Simulation summary

- amorphous InGaZnO4 (cooled at 270 K/ps), Zn atom (with a share of the trapped electrons; neighbours O at 1.93, 1.95 and 2.01 Å; nearest metal Zn at 2.62 Å; 4.1 Å from the defect) at interstitial H (charge -1; as a hydroxyl; nearest metals Zn at 2.5 Å, Ga at 2.6 Å, Zn at 2.6 Å, Ga at 2.8 Å and In at 2.8 Å): r²SCAN (remark: such values missed their lab check; a learned potential made the glass; it may ionize in a larger cell; metals trap two of the electrons, and in HSE06 such forms are almost never as stable as charge +1) C_Q (e²qQ/h) of ⁶⁷Zn 21.1 MHz, electric field gradient asymmetry parameter 0.27